DFT results

We ran r²SCAN+D3(BJ)-ATM on AlAg5 (space group P4/mmm) and found that its electronic density of states near the Fermi level (within about 0.4 eV) is 0.267 states/eV per atom.
When Be3MgPo4 (space group P-43m) is calculated with PET-MAD-S 1.6 (machine-learned potential), the enthalpy of formation is -0.23 eV per atom.
We ran DFT-PBEsol on a neutral manganese-on-cobalt antisite (next to 4 B, 7 Co and 4 Mn) in Co3MnB2 (space group Fmm2) (periodic cell with 36 atoms) and found that its electronic density of states near the Fermi level (within about 0.4 eV) is 0.877 states/eV per atom, its DOS spin polarization near EF is -15.40 %, its net spin magnetic moment per cell is 29.85 Bohr magnetons and its max. atomic spin moment ms is 2.122 Bohr magnetons.
When the HfK2H6 (10-10) surface (space group P-62m) (film thickness 21.7 Å) is calculated with WC, the valence band maximum below the vacuum level is 3.96 eV.
We ran HSE12s on the Ga5CuPd6 (001) surface (space group P2/m) (film thickness 18.4 Å) and found that its electronic density of states near the Fermi level (within about 0.2 eV) is 0.288 states/eV per atom.
When Pd4Pt5FeMg4 (space group C2/m) (dopants close together) is calculated with DFT-HSE06, the electronic density of states near the Fermi level (within about 0.4 eV) is 0.313 states/eV per atom, the DOS spin polarization near EF is -6.64 %, the net spin magnetic moment per cell is 7.992 Bohr magnetons and the max. atomic spin moment ms is 3.559 Bohr magnetons.
We ran DFT-PBEsol on RhCu2In (space group I-4m2) and found that its lowest zone-centre optic mode frequency (negative when imaginary) is 142.6 cm⁻¹.
We ran DFT-HSE06 on WNbO4 (space group I41md) and found that its calculated band gap is 0.00 eV.
When BaAu2GaSi (space group P4/nmm) is calculated with DFT-PBEsol, the bulk modulus is 86 GPa.
We ran DFT-PBEsol on the Heusler InCu2Gd (110) surface (film thickness 7.0 Å) and found that its vacuum work function is 3.57 eV.
When tantalum-site aluminum in wolframite-type scandium orthotantalate (1 out of 4) is calculated with r²SCAN+D3(BJ), the substitution energy E_sub is 5.58 eV.
We ran DD-RSH-CAM on a neutral aluminum-on-arsenic antisite (site 1 of 2) in ordered In0.4Al0.6As0.8Sb0.2 (space group I-4m2) (periodic cell with 30 atoms) and found that its max. atomic spin moment ms is 0.000 Bohr magnetons.
When the Cu2IrMg3 (10-10) surface (space group P-3m1) (film thickness 11.4 Å) is calculated with DFT-r2SCAN, the electronic density of states near the Fermi level (within about 0.2 eV) is 0.345 states/eV per atom.
We ran DFT-r2SCAN on the AgCa5 (110) surface (space group P4/mmm) (film thickness 5.3 Å) and found that its vacuum work function is 2.66 eV.
We ran DFT-PBEsol on the (110) surface of Mg2IrZn2 (space group C2/c) (8.5 Å film) and found that its electronic density of states near the Fermi level (within about 0.2 eV) is 0.391 states/eV per atom.
We ran vdW-DF-cx on the (010) surface of SnGe5 (space group P21/m) (6.2 Å film, hydrogen-capped) and found that its valence band maximum below the vacuum level is 4.56 eV.